DFT results

- CmPd3, film with its surfaces parallel to the (111) planes, roughly 7 Å in thickness, zirconium in place of the outermost curium: r2SCAN meta-GGA magnetization M 0.58 Bohr magnetons per atom
- Cd3LiCsO4 in Cm, (010) face, 5.6 Å thick film: r2SCAN meta-GGA surface energy per unit area 0.81 J m-2